{"compound": "Pt2GeSi", "space_group": "Pmn21", "method": "SevenNet-0 (machine-learned potential)", "energy of formation [eV/atom]": -0.61}
{"compound": "zinc-blende GaN", "space_group": "F-43m", "system": "(110) surface, 8.0 Å film", "method": "vdW-DF", "remark": "doubtful: it includes the strain energy of another functional's geometry", "surface energy [J/m2]": 1.80}
{"compound": "YCoGa5", "space_group": "P4/mmm", "system": "Pd substituting for Co, 1 in 4", "method": "r²SCAN+rVV10", "density of states within about 0.4 eV of the Fermi level [states/eV per atom]": 0.297}
{"compound": "alpha-Li3N", "system": "neutral lithium vacancy (VLi) (2-fold site), 32-atom host supercell", "method": "LDA", "computed widest gap near the Fermi level [eV]": 1.094, "computed gap between filled and empty levels [eV]": 0.000, "experiment": "undoped Li3N (P6/mmm): band gap 2.2 eV (300 K)"}